A sheet of As2Sb2Br5ClI6 was studied in WC (remark: doubtful), where its ionization potential equals 6.47 eV.
Within HSE06, a neutral oxygen vacancy defect (site 2 of 6) in gamma-tungsten trioxide (32 atoms per supercell) (remark: doubtful) is found to have a net spin moment of the cell of 0.249 μB and a largest spin moment on one atom of 0.139 μB.
Within PBEsol, monoclinic AlInB<sub>3</sub>N<sub>5</sub> (Cm) is found to have a density of 4.946 g/cm³, a mean distance to the nearest neighbour of 1.664 Å, a lattice constant a of 14.60 Å, a lattice constant b of 2.801 Å, a lattice constant c of 4.176 Å and a β of the conventional cell of 106.2 °.
A (11-20) slab of rhombohedral AuAgAl (R3m) (7.4 Å thick film) was studied in r²SCAN+rVV10, where its calculated band gap equals 0.00 eV.